First-principles data

Compound & Space group & System & Functional & Remark & Diffusion activation energy at constant vacancy concentration [eV] \\
\hline
W₂C (tungsten semicarbide) & P3̄1m & vacancy-assisted Re migration, substitutional on the W site, paired with V_W & RPBE on r2SCAN geometries & the same calculation in r2SCAN missed its lab check & 2.51 \\
TaN (tantalum mononitride) & P6̄2m & vacancy-assisted Au migration, substitutional on the Ta site, paired with V_Ta & RPBE on r2SCAN geometries & the same calculation in r2SCAN missed its lab check; may not be converged with the cell's size & 3.66 \\
NbSi₂ (niobium disilicide) & P6₂22 & vacancy-assisted W migration, substitutional on the Nb site, paired with V_Nb & PBEsol on r2SCAN geometries & the same calculation in r2SCAN missed its lab check & 5.21 \\
WSi₂ (tungsten disilicide) & I4/mmm & vacancy-assisted Nb migration, substitutional on the W site, paired with V_W & optB86b-vdW on r2SCAN geometries & the same calculation in r2SCAN missed its lab check; may not be converged with the cell's size; a structure wasn't relaxed in its final electronic state; an upper bound & 6.56 \\
ScAl & Pm-3m & Nb migration by the vacancy mechanism, on Al's site, paired with a vacancy of Al & PBEsol on r2SCAN geometries & the same calculation in r2SCAN missed its lab check; the whole cell distorts, so it may depend on the cell's size; an upper bound & 2.90 \\
OsAl & Pm-3m & Be migration by the vacancy mechanism, on Al's site, paired with a vacancy of Al & optB86b-vdW on r2SCAN geometries & the same calculation in r2SCAN missed its lab check; an upper bound & 3.34 \\
NbB2 & P6/mmm & Hf migration by the vacancy mechanism, on Nb's site, paired with a vacancy of Nb & r2SCAN & this method missed its lab check; the ideal crystal is unstable in this method & 6.25 \\
ZrC (zirconium monocarbide) & Fm3̄m & vacancy-assisted Ni migration, substitutional on the Zr site, paired with V_Zr & RPBE on r2SCAN geometries & the same calculation in r2SCAN missed its lab check; a lower path may be missing & 1.84 \\
Ni₂Si (dinickel silicide) & Pnma & vacancy-assisted Bi migration, solute Bi substituted for Ni plus an Ni vacancy as the starting pair, whose minimum-energy configuration has Bi on the Si site, b < a < c & RPBE on r2SCAN geometries & the same calculation in r2SCAN missed its lab check; an upper bound & 0.65 \\
Mo3Al & Pm-3n & Cr migration by the vacancy mechanism, on Mo's site, paired with a vacancy of Mo & PBEsol on r2SCAN geometries & the same calculation in r2SCAN missed its lab check; an upper bound & 3.11 \\
NbC (niobium monocarbide) & Fm3̄m & vacancy-assisted Ge migration, substitutional on the C site, paired with V_C & PBEsol on r2SCAN geometries & the same calculation in r2SCAN missed its lab check; the ideal crystal is unstable in this method & 3.29 \\
HfB₂ (hafnium diboride) & P6/mmm & vacancy-assisted Mn migration, substitutional on the Hf site, paired with V_Hf & r2SCAN & this method missed its lab check; may not be converged with the cell's size & 5.58 \\
Ni₂Al₃ & P3̄m1 & vacancy-assisted Li migration, substitutional on the Ni site, paired with V_Ni & RPBE on r2SCAN geometries & the same calculation in r2SCAN missed its lab check; the whole cell distorts, so it may depend on the cell's size & 2.24 \\
RhAl (rhodium aluminide) & Pm3̄m & vacancy-assisted Mg migration, substitutional on the Rh site, paired with V_Rh & PBEsol on r2SCAN geometries & the same calculation in r2SCAN missed its lab check; an upper bound & 3.48 \\
NiSi (nickel monosilicide) & Pnma & vacancy-assisted Ca migration, substitutional on the Si site, paired with a Si vacancy, b < a < c setting & PBEsol on r2SCAN geometries & the same calculation in r2SCAN missed its lab check; an upper bound & 0.74 \\
IrAl & Pm3̄m & vacancy-assisted Ta migration, substitutional on the Ir site, paired with V_Ir & r2SCAN & this method missed its lab check; the ideal crystal is unstable in this method; an upper bound & 4.95 \\
RuSi (ruthenium monosilicide) & Pm3̄m & vacancy-assisted Sc migration, substitutional on the Ru site, paired with V_Ru & RPBE on r2SCAN geometries & the same calculation in r2SCAN missed its lab check; may not be converged with the cell's size; an upper bound & 2.93 \\